- (010) monoclinic ordered PbSe0.5Te0.5 surface (C2/m, no. 12), 4.4 Å thin film: DFT-HSE06 conduction band minimum below the vacuum level 3.2 eV